{"formula": "YPbPI2", "sg": "P-6m2", "xc": "r²SCAN+rVV10", "enthalpy of formation [eV per atom]": -0.76}
{"formula": "GaVS2Se2", "sg": "Pm", "xc": "LDA", "net magnetization [μB/atom]": 0.00}